Computed values

- Hf2PbBaO6 (P4/mmm), pressure: 5 GPa: HSE06@PBE computed direct gap Eg,dir 5.017 eV
- ZrHfCl8 (P2), (001) biaxial strain, ε = +0.75%: HSE06@PBE computed direct gap Eg,dir 5.251 eV
- TiZrPb2O6 (P4mm): HSE computed direct gap Eg,dir 3.374 eV
- Mg2CaSb2 (P-3m1), +0.5% [11-20] uniaxial strain: GW (G0W0@LDA) computed direct gap Eg,dir 1.906 eV